freestanding ZrO2 membrane with (100) faces and 7 cation layers, derived from the monoclinic P21/c polymorph, bare surfaces / one-shot HSE06 on r2SCAN+rVV10 orbitals and geometries (remark: not checked against measurements; the k-mesh can miss a band edge) / electron affinity (from the bulk band edge, face with the higher vacuum level): 3.20 eV / electron affinity (from the bulk band edge, face with the lower vacuum level): 2.91 eV
a free-standing (011) film of 6 cation layers cut from monoclinic (P21/c) HfO2, bare / one-shot HSE06 on r2SCAN+rVV10 orbitals and geometries (remark: not checked against measurements; the k-mesh can miss a band edge) / electron affinity (from the bulk band edge, mean of both faces): 1.34 eV